Simulation summary

When hexagonal Ag6CaSr2 [P6/mmm] is calculated with DFT-PBEsol, the K_0 is 47 GPa.

We ran DFT-PBEsol on tetragonal Pd4Pt4Fe [I4/mmm] and found that its unit cell dimension a is 8.213 angstrom and its lattice constant c is 3.870 angstrom.

When a (110) film of TiRh2Al3 (about 8 Å thick (on the ordered crystal's own axes), with Ru for the outermost Al) is calculated with DFT (r2SCAN) (remark: doubtful), the electron work function is 4.62 eV.

When a neutral vacant N site (VN) in orthorhombic InTi3N [Cmmm] (30 atoms per supercell) is calculated with DFT (r2SCAN), the D(E) averaged from about 0.4 eV below to about 0.4 eV above E_F is 0.724 states/eV per atom.

We ran hybrid DFT (HSE06) on orthorhombic Rb2SbF5 [Cmcm] and found that its computed E_g^dir is 6.080 eV.

We ran PET-OMAD-S (machine-learned potential) on Te at the Cl position (TeCl) in a sheet of TlRuOCl4 (site fraction 1/16) and found that its energy of substitution is 1.16 eV.

We ran hybrid DFT (HSE06) on a neutral Ti antisite on the Mo site (Ti_{Mo}) (next to 8 Mo) in tetragonal Mo5VTi2 [I4/mmm] (32 atoms per supercell) and found that its D(E) averaged from about 0.4 eV below to about 0.4 eV above E_F is 0.965 states/eV per atom.

When monoclinic Ga4InP4As [Cm] is calculated with DFT-PBEsol, the hole effective mass m_h* harmonically averaged over directions is 0.174 m₀, the Hill-averaged shear modulus G_H is 45.65 GPa, the aggregate Young's modulus Y (VRH) is 114.4 GPa, the Poisson's ratio (Hill) is 0.254 and the empirical-model Hv is 6.893 GPa.

We ran DFT (r2SCAN) on V2CoNi5 [I4/mmm] (remark: doubtful) and found that its net magnetic moment μ is 0.15 μ_B/atom.

When tetragonal AuPt [P4/nmm] is calculated with hybrid DFT (HSE06), the D(E) averaged from about 0.2 eV below to about 0.2 eV above E_F is 0.537 states/eV per atom and the average electron speed at the Fermi level is 6.571 10⁵ m/s.

When monoclinic BiBa2Li8Sb3 [Pm] is calculated with DFT-PBEsol, the computed bandgap energy is 0.40 eV.

As measured, SnCdCu2Se4 (I-42m) has a band gap of 0.9 eV. We ran hybrid DFT (HSE06) on orthorhombic SnCdCu2Se4 [Fmm2] and found that its computed bandgap energy is 0.63 eV.

Experiment gives Zr2Hf (phase not stated) a band gap of 0 eV (a metal, no gap). We ran DFT (r2SCAN) on orthorhombic Zr2Hf [Cmcm] and found that its computed bandgap energy is 0.00 eV.

We ran SevenNet-l3i5 (machine-learned potential) on a neutral vacant Sn site (VSn) (11-fold site) in rhombohedral Sn2Pd3Ca2 [R3m] (28 atoms per supercell, pure elements as reference) and found that its formation energy is 1.05 eV.

When a (0 1 0) slab of orthorhombic Zn2AuLaSi [Imm2] (12.7 Å thick film) is calculated with DFT (r2SCAN), the D(E) averaged from about 0.2 eV below to about 0.2 eV above E_F is 0.403 states/eV per atom.

We ran HISS on a (1 1 0) slab of cubic InRhRuTi [F-43m] (4.4 Å thick film) and found that its computed bandgap energy is 0.00 eV.

We ran r²SCAN-L on a neutral vacant Ti site (VTi) (14-fold site) in tetragonal PtTi3O [I4/mcm] (40 atoms per supercell) and found that its D(E) averaged from about 0.4 eV below to about 0.4 eV above E_F is 0.870 states/eV per atom.

When a film, in (010) orientation, of VCa2O4 (around 14 Å in thickness, indices relative to the ordered structure's axes) is calculated with DFT (LDA), the highest spin magnetic moment among all atomic sites is 1.105 μB.

We ran r²SCAN-L on a neutral Li interstitial (Li_{i}) in orthorhombic Si5Ge3Sn2 [Imm2] (30 atoms per supercell, pure elements as reference) (remark: doubtful: it includes the strain energy of another functional's geometry) and found that its formation energy is 0.24 eV.

When cubic PdK2H6 [Fm-3m] is calculated with WC, the K_0 is 17 GPa.

When V substituting for Ta in Hf2TaS4Te2 [P3m1] (1 in 4) is calculated with HSE06+D3(BJ), the D(E) averaged from about 0.4 eV below to about 0.4 eV above E_F is 0.199 states/eV per atom, the electron spin polarization in an energy window around E_F is -0.36 %, the total spin magnetic moment of the cell is 2.994 μB and the highest spin magnetic moment among all atomic sites is 2.365 μB.

When trigonal Pt2RhRu5 [P3m1] is calculated with DFT-PBEsol (remark: without LO-TO splitting), the top zone-centre optical mode is 279 cm^-1.

We ran DFT (LDA) on NbNi2 [P63/mmc] and found that its D(E) averaged from about 0.4 eV below to about 0.4 eV above E_F is 1.357 states/eV per atom.

We ran hybrid DFT (HSE06) on a (1 0 0) slab of tetragonal Cs2TeCl4Br2 [I4/mmm] (7.5 Å thick film) and found that its computed bandgap energy is 3.43 eV.

We ran hybrid DFT (HSE06) on the (100) surface of HfSi2C3 [Imm2] (4.8 Å film) and found that its mean nearest-neighbour (NN) spacing is 1.882 angstrom, its film thickness measured between the outermost atomic centers is 3.564 angstrom and its shortest interatomic distance is 1.803 angstrom.

When tetragonal CuUSb2 [P4/nmm] is calculated with optB86b-vdW+SOC, the D(E) averaged from about 0.2 eV below to about 0.2 eV above E_F is 1.473 states/eV per atom, the highest spin magnetic moment among all atomic sites is 1.735 μB and the largest orbital moment magnitude on any atom is 2.466 μB.

We ran hybrid DFT (HSE06) on a neutral N interstitial in NbRu5NiAl5 [I-4m2] (24-atom cell, from the pure elements) (remark: doubtful: it includes the strain energy of another functional's geometry) and found that its formation energy is 1.32 eV.

When the (110) surface of TiNbMnRu [P4mm] (19.3 Å film) is calculated with PET-OMat-S (machine-learned potential), the γ_surf is 2.45 J/m².

When a (1 0 0) slab of tetragonal Cu5Pd4 [I4/mmm] (8.0 Å thick film) is calculated with r²SCAN+D3(BJ), the D(E) averaged from about 0.2 eV below to about 0.2 eV above E_F is 0.571 states/eV per atom.

We ran DFT (r2SCAN) on a neutral vacant Mo site (VMo) (site 1 of 4) in cubic CoMo15 [Pm-3m] (32-atom host supercell, Mo-rich regime) and found that its formation energy is 3.07 eV.

When a (0 1 0) slab of monoclinic CoTiSi [P2_1/m] (3.6 Å thick film) is calculated with vdW-DF2 (remark: doubtful: it includes the strain energy of another functional's geometry), the γ_surf is 1.99 J/m².

We ran rVV10 on cubic AlVNb6 [Pm-3] and found that its D(E) averaged from about 0.4 eV below to about 0.4 eV above E_F is 1.071 states/eV per atom.